Ga3TeSeS, isolated sheet | DFT-HSE06 (remark: doubtful) | electron affinity χ: 3.37 eV
PbBiO2F (P21/m), (100) surface, 12.3 Å film | DFT-HSE06 | electron affinity χ: 2.15 eV
(11-20)-oriented CdHgZnTe3 surface (P3m1), 6.7-Å-thick slab | DFT (LDA) | electron affinity χ: 4.00 eV
MgBiS2Br, slab model of the (100) surface, film thickness ~13 Å, plane indexed on the ordered lattice, In replacing the outermost Bi atoms | DFT-HSE06 | electron affinity χ: 3.40 eV
HPbOI (C2/m), sheet, 1 layer | HISS | electron affinity χ: 2.76 eV
O'3-NaNiO2 (C2/m), (100) surface, 5.0 Å film | DFT (LDA) | electron affinity χ: 6.58 eV
ZrTiS2Se2 (P2/m), isolated sheet, 2 monolayers | HSE06+D3(BJ) (remark: doubtful: this k-mesh is coarse for a metal) | electron affinity χ: 5.49 eV
(11-20)-oriented HgSnS surface (P3m1), 9.9-Å-thick slab | DFT-HSE06 | electron affinity χ: 3.50 eV
ScOBr, Lu_Sc center in a sheet, site fraction 1/8 | DFT-HSE06 (remark: doubtful) | electron affinity χ: 3.20 eV
(110)-oriented ScInZnSe3 surface (Cmcm), 3.7-Å-thick slab | DFT-r2SCAN | electron affinity χ: 3.65 eV
Li2O (Fm-3m), (110) surface, 14.6 Å film | vdW-DF3-opt1 | electron affinity χ: 1.65 eV
rock-salt NaCl (Fm-3m), (001) surface, 5.6 Å film | DFT-r2SCAN | electron affinity χ: 1.20 eV [expt.: NaCl (Fm-3m): electron affinity = 0.5 eV (single crystal, from Ag vacuum threshold minus Ag contact barrier, internal photoemission threshold)]
(110)-oriented cubic ZnTe surface, 8.6-Å-thick slab | DFT (LDA) | electron affinity χ: 3.27 eV [expt.: ZnTe (zincblende, F-43m): electron affinity = 3.53 eV (300 K)]
(110)-oriented KNa2P surface (Fm-3m), 10.1-Å-thick slab | DFT-r2SCAN | electron affinity χ: 2.04 eV
(001)-oriented monazite-type SrSeO4 surface, 10.4-Å-thick slab | DFT-PBEsol | electron affinity χ: 3.79 eV
HfNiGe (F-43m), (110) surface, 8.2 Å film | vdW-DF3-opt2 | electron affinity χ: 4.31 eV
(010)-oriented beta-AgGaO2 surface, 3.5-Å-thick slab | DFT-r2SCAN | electron affinity χ: 4.69 eV
(110)-oriented ordered Cd0.5Zn0.5S surface (Pna21), 10.3-Å-thick slab | WC | electron affinity χ: 4.28 eV
(110)-oriented ScCuSSe surface (C2/m), 10.7-Å-thick slab | DFT-HSE06 | electron affinity χ: 3.78 eV
(10-11)-oriented CaZn2Sb2 surface (P-3m1), 6.8-Å-thick slab | DFT (LDA) | electron affinity χ: 3.88 eV
InTe (R-3m), isolated sheet, 1 ML | r2SCAN+D4+SOC | electron affinity χ: 3.78 eV
(010)-oriented Sr2Ag2ZrS5 surface (C2/m), 3.9-Å-thick slab | optB88-vdW | electron affinity χ: 3.54 eV
TlCrO2Cl2 (Pmm2), isolated sheet, 1 ML | DFT-HSE06 (remark: doubtful) | electron affinity χ: 5.48 eV
(100)-oriented ordered AlP0.8Sb0.2 surface (I-4), 17.7-Å-thick slab | rev-vdW-DF2 | electron affinity χ: 4.47 eV